Simulation summary

| Compound | Symmetry | Case | Method | Remark | Result |
|---|---|---|---|---|---|
| CH₂CHCCH* dissociation to CHCHCCH* + H* at the (211) surface of iridium | - | - | rev-vdW-DF2 | - | transition-state C–H bond length for the bond being broken 1.50 Å; imaginary frequency of the transition state (magnitude, rigid slab) 824 cm-1; Bader charge on the adsorbate in the transition state (net) -0.49 e; zero-point energy correction to the forward activation energy -0.13 eV |
| a-InGaZnO₄ (low density, 4.75 g/cc) | - | O atom (neighbours Zn at 1.86 Å (which has 3 O), Zn at 1.93 Å (4 O), In at 2.05 Å (5 O)), defect-free, quenched sample 1, 1 eV broadening, energy scale calibrated to ZnO's measured peak | r2SCAN with half a core hole | not checked against measurements; a learned potential made the glass | cross section at the 1st of 3 maxima in the O K-edge NEXAFS spectrum 1.25 Mb; O K-edge XANES peak height (absolute cross section, 2nd of 3 peaks) 0.86 Mb; oxygen K-edge X-ray absorption cross section at peak 3 of 3 0.55 Mb |
| gas-phase reaction MoOF4 + Si(OOH)(OSiH3)3 → Mo(OOSi(OSiH3)3)(OH)F4 | - | second reactant: a molecular model of a hydroperoxide; surface modeled: silica | ωB97X-D3(BJ) | - | Hirshfeld partial charge on the Mo atom of the first reactant 1.13 e; H–O interatomic distance for the bond undergoing reaction in the second reactant 0.97 Å; H–O Mayer bond order in the second reactant (reacting bond) 0.96 |
| adsorbed SiH₄ + adsorbed Cl → adsorbed SiH₃ + adsorbed HCl on Si-terminated NbSi₂(101̄2) | - | - | RPBE//rev-vdW-DF2 | only an estimate, as no saddle converged | activation energy relative to the separately adsorbed reactants 1.31 eV |
| gas-phase reaction TaO(OiPr)3 → TaO(OiPr)2 + OiPr | - | - | a collision-limit estimate on ωB97M-V//PBE0-D3(BJ) | not checked against measurements | log10 k∞ (s⁻¹), upper bound, 200 °C -32.7; log10 k∞ (s⁻¹), upper bound, 300 °C -23.3; log10 k∞ (s⁻¹), upper bound, 400 °C -16.7 |
| 3C-SiC:Ga (F-43m, 1.56% of C sites, [Ga] = 7.6×10²⁰ cm⁻³) | - | periodic array of neutral dopants, at the undoped r2SCAN lattice, no spin-orbit coupling | r2SCAN meta-GGA | not checked against measurements | computed mean energy of the second-lowest minority-spin impurity band in the gap (above the valence band edge) 1.26 eV; computed bottom of the second-lowest minority-spin impurity band in the gap (above the valence band edge) 1.10 eV; computed top of the second-lowest minority-spin impurity band in the gap (above the valence band edge) 1.41 eV; filling of the second-lowest minority-spin impurity band in the gap 52 %; share on Ga of the second-lowest minority-spin impurity band in the gap 30 %; fraction of the second-lowest minority-spin in-gap impurity band localized on the neighbors of Ga 24 % |
| L21 ScCu₂In | - | - | HSE06 hybrid DFT | not checked against measurements | G/A (ballistic) across (001) 0.482 ×10¹⁵ S/m²; G/A (ballistic) across (110) 0.495 ×10¹⁵ S/m²; G/A (ballistic) across (111) 0.528 ×10¹⁵ S/m²; average Sharvin conductance per unit area over all plane orientations 0.504 ×10¹⁵ S/m² |
| an isolated pair of neutral Li and Ca atoms | - | lowest electronic state found, the interaction energy over the bare nuclei's repulsion | scalar-relativistic r2SCAN | not checked against measurements | interatomic screening function at 0.3 Å separation 0.233; interatomic screening function at 0.35 Å separation 0.190; interatomic screening function at 0.4 Å separation 0.156; interatomic screening function at 0.45 Å separation 0.130; interatomic screening function at 0.5 Å separation 0.110; interatomic screening function at 0.6 Å separation 0.0821 |
| a-HfO₂ (6.7 OH/nm²) | - | reaction O-H* + Hf(MeCp)2Me2 → O-Hf(MeCp)Me2* + MeCpH (Hf(MeCp)2Me2 = dimethylbis(methylcyclopentadienyl)hafnium) at a full inhibitor layer of bis(dimethylamino)dimethylsilane (bound by SiMe2(NMe2)2 + H* → SiC4H12N* + C2H7N; 1.7 per nm²), 1.19 nm² cell, gas at 10 Pa | transition-state theory on HSE06-D3(BJ)//r2SCAN+rVV10 | not checked against measurements; a higher saddle may lie on the way; a surface atom is drawn up, over an unknown barrier; an unconfirmed saddle; crowded by its periodic images; one patch of a glass that a learned potential made; with estimated vibrations | log10 of the rate constant from the adsorbed state in s⁻¹ at 250 °C -20.2 |
| Hf(CH3O)(MeCp)2(CH3)(NH2) adsorbed on Hf/N-terminated HfN(100) | - | - | rev-vdW-DF2 | the program warned about an electronic state; some starts fell apart, so it may be short-lived | hafnium–hydrogen bond length in the adsorbate 2.18 Å; hafnium–oxygen bond length in the adsorbate 2.13 Å; carbon–oxygen bond length in the adsorbate 1.43 Å; hafnium–nitrogen bond length in the adsorbate 2.20 Å |
| a-SiO₂ (4.1 OH/nm²) | - | reaction O-H* + SiH(NMe2)3 → O-SiH(NMe2)2* + HNMe2 (SiH(NMe2)3 = tris(dimethylamino)silane), 1.45 nm² cell, gas at 10 Pa | transition-state theory on HSE06-D3(BJ)//r2SCAN+rVV10 | r2SCAN+rVV10 missed its lab check on sticking probabilities; one patch of a glass that a learned potential made; the slab has a lower form | lg(r_net / s⁻¹) per site, competing pathways excluded, T = 150 °C 2.1; lg(r_net / s⁻¹) per site, competing pathways excluded, T = 250 °C 1.1; lg(r_net / s⁻¹) per site, competing pathways excluded, T = 350 °C 0.4; lg(r_net / s⁻¹) per site, competing pathways excluded, T = 450 °C -0.1 |
| BaNiO3-type barium zirconium selenide | - | r2SCAN structure | r2SCAN meta-GGA | without dispersion, so weakly bound layers or chains may lie too far apart; its Fermi surface is small, so slight doping could change this greatly; it has a gap, or nearly one, in some functional, so may be no metal | G/A (ballistic) across (0001) 0.00579 ×10¹⁵ S/m²; G/A (ballistic) across (101̄0) 0.00795 ×10¹⁵ S/m²; G/A (ballistic) across (112̄0) 0.00801 ×10¹⁵ S/m²; G/A (ballistic) across (101̄1) 0.00675 ×10¹⁵ S/m² |
| CH3NHCHCH2 adsorbed on Ru(0001) | - | - | detailed balance with unit sticking on RPBE//rev-vdW-DF2 | the same calculation in rev-vdW-DF2 missed its lab check on binding energies | log10 of the thermal desorption rate constant k_des in s⁻¹ at 200 °C 11.3; log10 of the thermal desorption rate constant k_des in s⁻¹ at 300 °C 12.6; log10 of the thermal desorption rate constant k_des in s⁻¹ at 400 °C 13.4 |
| gallium nitride (GaN) | - | germanium hopping between interstitial positions, path: the lowest for long-range travel within one plane, charge +2 | HSE06 hybrid DFT | a rival form or path lies close; not checked against measurements | volume of migration, defined as +∂Em/∂p 0.5 Å³; strain derivative of the migration barrier for biaxial strain in the (001) plane (tensile positive) -234 meV/%; minimum strain derivative of the migration barrier over orientations, uniaxial stress along [100] (tensile strain positive) -158 meV/%; max. dE_m/dε over orientations (uniaxial stress ∥ [100], tensile ε > 0) -27 meV/% |
| free-standing HfO₂ slab (parent phase: polar orthorhombic Pca21, orientation: (001), cation layers: 6) | - | polar axis c, 1×2 cell, with 2 × (OH⁻ added on the positive face and H⁺ added on the negative face), doped with 2 Nd for Hf and 1 O vacancy per 52 Å² cell, dopants in the outermost cation layer at the polarization's positive face | LDA on r2SCAN+rVV10 geometries | the same calculation in r2SCAN+rVV10 missed its lab check; the doped film is only metastable with the dopants in the middle | segregation energy from the film's middle (negative if favorable) -0.542 eV per Nd |
| P42/nmc tetragonal ZrO₂ containing 6.25% cerium on the metal sites | - | clamped to the polar phase's (001) plane at -1% biaxial strain, in its own lowest orientation, one quasi-random Zr30Ce2O64 cell | HSE06 on r2SCAN+rVV10 geometries | not checked against measurements | highest occupied level relative to that of the polar Pca2_1 film, aligned at the anions -0.22 eV; conduction-band offset relative to the polar Pca21 film (anion-aligned) 0.07 eV |
| the gas-phase ligand exchange TaBr5 + AlH3 → TaHBr4 + AlH2Br | - | - | r2SCAN-D4//ωB97X-D3(BJ) | not checked against measurements | enthalpy change at 298 K from the separated reactants to the singlet activated complex of step 2 of 2 -95.9 kJ/mol |
| Si(001)-(2×1):H | - | reaction Ga(CH3)3(g) + H* → Ga(CH3)2* + CH4(g) (exchange with a surface group; the two bonds swap partners) at a surface Si atom, 2.36 nm² cell | RPBE//r2SCAN+rVV10 | not checked against measurements | E_ads before reaction (negative = bound) 0.26 eV; reaction energy from separated reactants to separated products -0.62 eV; net energy change for adsorption plus surface reaction, starting from separated reactants and excluding product desorption -0.38 eV; energy change on desorption of the product molecule (adsorbed → gas) -0.24 eV |
| rutile TiO2 | P42/mnm | interstitial H, charge 0, spin 1/2, about C1 symmetry, nucleus: Ti with 6 O at 1.91 to 2.00 Å, 3.5 Å from the atom with the most spin | r2SCAN on HSE06 geometries | hardly checked against measurements for such a metal; much of the isotropic part may be the PAW potential's error; the orbital term is left out, and may be large; in a test radical the isotropic part was over 25% off the all-electron value | A_iso(⁴⁷Ti) -2.58 MHz |
| carbon (C) | No. 227 | in shear on (110) along [1-10], other stresses relaxed | DFT (PBEsol) | not checked against measurements; another distortion may set in much earlier | engineering shear strain at peak shear stress 42 % |
| Al3Ti | I4/mmm | randomly placed Ti atoms on Al sites, D022 structure, 3.1 per 100 lattice sites, or 4% of the Al sites | DFT (PBEsol) | - | root mean square deviation (RMSD) of atomic positions from the lattice sites 0.03 Å; largest principal strain against the perfect crystal at equal volume (in any cell, uncertain by up to 2 points) 0.5 % |
| reaction iPr-dad* → 2 CH3CH(CH3)NCH* on Al/Ni-terminated NiAl(110) | - | iPr-dad: 1,4-diisopropyl-1,4-diazabutadiene | rev-vdW-DF2 | - | length of the breaking C-C bond at the TS 1.93 Å; imaginary frequency of the transition state (magnitude, rigid slab) 444 cm-1; Bader charge on the adsorbate in the transition state (net) -1.67 e; zero-point energy correction to the forward activation energy -0.08 eV |
| threefold-coordinated Ge with two Si and one Ge neighbours and an unpaired dangling bond, near SiO₂ on relaxed Si₀.₂₅Ge₀.₇₅(001) | - | 0.9 Å into the Si0.25Ge0.75 from interface 1, total charge +1, reaction: Ge-H + H in a bond of the channel → bare Ge + H2 | HISS | one path at one site in one model; the same calculation in HSE06 missed its lab check | E_initial w.r.t. isolated dangling bond (q = 0) + H₂(g) + hole at the Si₀.₂₅Ge₀.₇₅ VB edge -0.51 eV; transition state energy (ETS) with respect to the isolated neutral DB, gaseous H₂ and a hole at the Si₀.₂₅Ge₀.₇₅ valence band edge 0.88 eV; relative energy of the final state (zero = isolated neutral dangling bond + H₂ gas + hole at EV of Si₀.₂₅Ge₀.₇₅) 0.25 eV |
| dissociation of Ti(HN(CH₃)₂)(NH₂)* into Ti(NH₂)* and HN(CH₃)₂* on N/Ti-terminated TiN(100) | - | - | optB88-vdW//rev-vdW-DF2 | this method puts whole depositions too far uphill | ΔE of reaction with adsorbates at infinite separation 0.37 eV |
| gaseous AsN | - | name: arsenic mononitride | B2GP-PLYP-D3(BJ)//ωB97X-D3(BJ) | spin-contaminated | vertical ionization energy 11.67 eV; first adiabatic ionization energy 11.77 eV |
| gaseous SiF(SH) | - | name: fluoro(sulfanyl)silicon | ωB97M-V without VV10//ωB97X-D3(BJ) | not checked against measurements | mean electronic polarisability at zero frequency 7.84 Å³ |
| atomic Si adsorbed on Rh(111) precovered with 9.9 Si per nm² | - | 1.01 nm² cell | rev-vdW-DF2 | - | shortest Si–Rh bond length between adsorbate and surface 2.37 Å; shortest bond between an Si atom of the adsorbate and an Si atom of the surface 2.73 Å |
| aqueous complexation reaction [In(H₂O)₆]³⁺ + CHN₄⁻ = [In(CHN₄)(H₂O)₅]²⁺ + H₂O | - | ligand, in any protonation state: tetrazolate | r2SCAN-D4/SMD//B3LYP-D4 with no outer waters | the same calculation in ωB97M-V/SMD missed its lab check; the method's mean absolute error on like measurements is 8.8 log units | log₁₀ K_bind (25 °C) 9.0 |
| free-standing Hf₀.₅Zr₀.₅O₂ slab (parent phase: polar orthorhombic Pca21, orientation: (100), cation layers: 6) | - | polar axis c, Hf and Zr in alternate planes, with 4 H2O taken up on each face per 26 Å² cell | r2SCAN+rVV10 | not checked against measurements | deviation of the cation interplanar spacing d_1,2 from its bulk value (planes indexed from the surface with positive polarization charge) 0.0 %; deviation of the cation interplanar spacing d_2,3 from its bulk value (planes indexed from the surface with positive polarization charge) -0.1 %; deviation of the cation interplanar spacing d_3,4 from its bulk value (planes indexed from the surface with positive polarization charge) 0.0 %; deviation of the cation interplanar spacing d_4,5 from its bulk value (planes indexed from the surface with positive polarization charge) -0.1 %; deviation of the cation interplanar spacing d_5,6 from its bulk value (planes indexed from the surface with positive polarization charge) 0.1 % |
| two-atom system of uncharged Ca and Rh in free space | - | lowest electronic state found, classical scattering by the repulsive part of the potential, Ca striking Rh at rest, by laboratory energy | scalar-relativistic r2SCAN | not checked against measurements | Sn(E = 139 eV) 210 eV Å²; Sn(E = 417 eV) 402 eV Å²; Sn(E = 1389 eV) 746 eV Å²; Sn(E = 4168 eV) 1120 eV Å² |
| wurtzite Al0.67Sc0.33N with B on 16.7% of the cation sites | - | stress-free, one quasi-random Al24Sc16B8N48 cell | DFT-LDA | the same calculation in r2SCAN+rVV10 missed its lab check | piezoelectric coupling coefficient kt^2 21.9 % |
| breakdown of CH₃CH(C)NC(CH₃)O already adsorbed on cobalt (0001) into CH₃C(O)N* and CH₃CHC* | - | - | optB88-vdW//rev-vdW-DF2 | the same calculation in rev-vdW-DF2 missed its lab check | activation energy from the adsorbed reactant 0.81 eV |